Simulation summary

Formula & System & Theory & Remark & Result \\
\hline
interstitial hydrogen in amorphous indium gallium zinc oxide (In:Ga:Zn = 1:2:1) & sample mean & HSE06 (relaxed in HSE06) + transition-state theory with r²SCAN prefactors & a learned potential made the glass; the activation energy is too high, to judge by measurements & log10 D (cm²/s) at 100 °C, E_F at the CBM, with trapping in charge state -1 -17.9; log10 D (cm²/s) at 200 °C, E_F at the CBM, with trapping in charge state -1 -14.4; log10 D (cm²/s) at 300 °C, E_F at the CBM, with trapping in charge state -1 -12.2; log10 D (cm²/s) at 400 °C, E_F at the CBM, with trapping in charge state -1 -10.6 \\
a-In-Zn-O (cation ratio In:Zn = 1:1) & O atom (bonded to 4 In at 2.09 to 2.33 Å), quenched sample no. 7, free of defects & DFT-r2SCAN & such values missed their lab check; a learned potential made the glass & ¹⁷O quadrupole coupling constant (C_Q) -1.60 MHz; asymmetry parameter η of the electric field gradient tensor 0.47 \\
a-In-Zn-O (cation ratio In:Zn = 5:1) & O atom (neighbours In at 2.15 Å (which has 5 O), In at 2.24 Å (6 O), In at 2.37 Å (4 O), In at 2.45 Å (6 O); 3.46 Å from the defect) at an O vacancy holding one H (charge -1; as H on metal; the missing O was bonded to 3 In; nearest metals In at 1.7 Å, In at 1.9 Å, In at 2.3 Å, Zn at 3.0 Å and In at 3.8 Å) & DFT-r2SCAN & such values missed their lab check; a learned potential made the glass; it may ionize in a larger cell; metals trap two of the electrons, and in HSE06 such forms are almost never as stable as charge +1 & ¹⁷O quadrupole coupling constant (C_Q) -3.09 MHz; asymmetry parameter η of the electric field gradient tensor 0.46 \\
diamond cubic silicon & Si_i–Bi_Si center, lowest-energy configuration for each charge state & DD-r²SCAN & - & (+/0) charge transition level above the VBM 0.59 eV; rate of change with pressure of E_T − E_V for the (+1/0) level 8 meV/GPa; rate of change with pressure of E_C − E_T for the (+1/0) level -25 meV/GPa \\
m-zirconium dioxide & S_O, charge 0, at a 3-fold site of O, C1 symmetry, atom: the defect's S, with 4 Zr and 7 O as neighbours & PBEsol at r²SCAN's lattice & - & Einstein wavenumber ν̃_E in the stiffest direction with the remaining atoms held fixed 470 cm-1 \\
ZB gallium arsenide & Li_i–Cu_Ga center, charge -1, atom: Cu with 4 As at 2.32 to 2.42 Å and 1 Li at 2.38 Å, part of the defect & HSE06 ΔSCF on r²SCAN geometries & such values missed their lab check, which had only other elements; one k-point can split like atoms by about 0.3 eV & Cu 2p core-level shift with respect to Cu_Ga in the -2 charge state 0.52 eV \\
O atom in an interstitial position near the boundary between monoclinic ZrO2(001) and amorphous SiO2 & 2.4 Å into the monoclinic ZrO2 from interface 1, bonded to 1 O at charge +2, bonded to 1 Si + 1 Zr at charge -2, Fermi level at the VBM of monoclinic ZrO2, against O2 molecules & DFT-r2SCAN & one site in one model; includes a wider rearrangement of the stack; the defect moves or rebonds away from this site; not converged with the cell's size; its depth differs with its charge; not checked against measurements & E^f (q = +2) -2.00 eV \\
a single In adatom on θ-TaN(0001), with a full layer of NH in the places of the next N & - & RPBE & the same calculation in r2SCAN+rVV10 missed its lab check on barriers; an idealized termination & adatom migration barrier for hopping in the most favourable direction 0.074 eV \\